DFT results

## Dy2O3 (dysprosium sesquioxide) (Ia-3), substitutional germanium impurity at the dysprosium site, site 8a, first coordination shell 6 × O, average site–O distance 2.28 Å
DD-RSH-CAM results
remark: this method missed its lab check
most positive thermodynamically stable charge state: 1 e
lowest thermodynamically stable charge state: -1 e

## ordered In0.125Al0.875N (#8), Ge-for-Al substitution (GeAl), an ordered alloy, on the 4b site with 4 N neighbours at a mean 1.89 Å
DFT-HSE06 results
remark: a lower state may be missing; a further charge may be stable; this method missed its lab check
most positive thermodynamically stable charge state: 1 e
lowest thermodynamically stable charge state: 0.00 e

## cubic ZnTe, O-for-Te substitution (OTe)
DFT-HSE06 results
remark: a further charge may be stable
most positive thermodynamically stable charge state: 0.00 e
lowest thermodynamically stable charge state: -2 e

## GaInZnO4 (#160), Rh-for-Ga substitution (RhGa)
r2SCAN with HSE06 band edges results
most positive thermodynamically stable charge state: 2 e
lowest thermodynamically stable charge state: -1 e

## hexagonal CdS, C-for-S substitution (CS)
r2SCAN+rVV10 with HSE06 band edges results
remark: a further charge may be stable
most positive thermodynamically stable charge state: 3 e

## β-Ga2O3 (#12), Si-for-O substitution (SiO), on the 4i site with 3 Ga neighbours at a mean 1.87 Å
DD-RSH-CAM results
remark: a lower state may be missing; a further charge may be stable
most positive thermodynamically stable charge state: 4 e
lowest thermodynamically stable charge state: 0.00 e

## ferroelectric orthorhombic ZrO2, interstitial Si (Si_{i})
r2SCAN with HSE06 band edges results
remark: a lower state may be missing; a further charge may be stable
most positive thermodynamically stable charge state: 4 e
lowest thermodynamically stable charge state: 0.00 e

## 2H-WS2, Ge-for-S substitution (GeS)
DD-RSH-CAM results
most positive thermodynamically stable charge state: 0.00 e
lowest thermodynamically stable charge state: -2 e

## zinc blende GaP, Ti-for-Ga substitution (TiGa)
DD-RSH-CAM results
remark: this method missed its lab check
most positive thermodynamically stable charge state: 1 e
lowest thermodynamically stable charge state: -1 e

## ordered In0.75Al0.25As (#215), C-for-In substitution (CIn), an ordered alloy
DD-RSH-CAM results
remark: this method missed its lab check
most positive thermodynamically stable charge state: 1 e
lowest thermodynamically stable charge state: 0.00 e

## cubic Sc2O3 (Ia-3), Mo on Sc's site, on the 8a site with 6 O neighbours at a mean 2.12 Å
DD-RSH-CAM results
most positive thermodynamically stable charge state: 3 e
lowest thermodynamically stable charge state: -1 e

## tetragonal TiPbO3 (#99), Ga-for-Pb substitution (GaPb)
r2SCAN with HSE06 band edges results
remark: a further charge may be stable; this method missed its lab check
most positive thermodynamically stable charge state: 1 e
lowest thermodynamically stable charge state: -1 e

## cubic TiSrO3, Mg-for-Ti substitution (MgTi)
DD-RSH-CAM results
remark: a further charge may be stable
most positive thermodynamically stable charge state: 0.00 e
lowest thermodynamically stable charge state: -2 e

## ferroelectric LiTaO3 (R3c), In on Ta's site
r2SCAN with HSE06 band edges results
remark: a further charge may be stable
most positive thermodynamically stable charge state: 2 e
lowest thermodynamically stable charge state: -2 e

## 2H-MoS2 (#194), C-for-S substitution (CS)
r2SCAN+rVV10 with HSE06 band edges results
remark: a further charge may be stable
most positive thermodynamically stable charge state: 0.00 e
lowest thermodynamically stable charge state: -1 e

## wurtzite AlN, Gd-for-Al substitution (GdAl)
DD-RSH-CAM results
most positive thermodynamically stable charge state: 1 e
lowest thermodynamically stable charge state: 0.00 e

## ZB GaAs, interstitial B (B_{i})
DD-RSH-CAM results
remark: a lower state may be missing; this method missed its lab check
most positive thermodynamically stable charge state: 1 e
lowest thermodynamically stable charge state: -1 e

## ordered Hf0.5Zr0.5O2 (#65), As-for-Zr substitution (AsZr)
r2SCAN with HSE06 band edges results
remark: this method missed its lab check
most positive thermodynamically stable charge state: 1 e
lowest thermodynamically stable charge state: -1 e

## YAG (Y3Al5O12) (Ia-3d), C on Y's site
DFT-HSE06 results
remark: this method missed its lab check
most positive thermodynamically stable charge state: 1 e

## periclase (MgO), Li-for-Mg substitution (LiMg)
DD-RSH-CAM results
remark: a lower state may be missing; the carriers may be the host's own; a charge may not be stable; a further charge may be stable; this method missed its lab check
most positive thermodynamically stable charge state: 1 e

## extra N atom at an interstitial site inside free-standing monolayer MoSi2N4
DFT-HSE06 results
maximum stable defect charge q_max: 1 e
minimum stable charge state: -1 e

## wurtzite CdSe, interstitial C (C_{i})
DFT-HSE06 results
remark: a lower state may be missing; a further charge may be stable; this method missed its lab check
most positive thermodynamically stable charge state: 3 e
lowest thermodynamically stable charge state: 0.00 e

## cubic BAs, Cl-for-As substitution (ClAs)
r2SCAN with HSE06 band edges results
most positive thermodynamically stable charge state: 2 e

## zinc-blende InP (F-43m), Ag on In's site
DFT-HSE06 results
most positive thermodynamically stable charge state: 0.00 e
lowest thermodynamically stable charge state: -2 e